Calculated properties

Crystal	System	Functional	Effective coordination number of Ge	Mean bond length of Ge [Å]	Effective coordination number of Zr	Mean bond length of Zr [Å]	Effective coordination number of Sn	Mean bond length of Sn [Å]
polar o-ZrO2 co-doped on the cation sublattice with Ge (3.12%) and Sn (3.12%)	unstressed, disorder represented by a single Zr30GeSnO64 quasirandom cell	r²SCAN+rVV10	5.5	1.921	6.6	2.140	6.2	2.099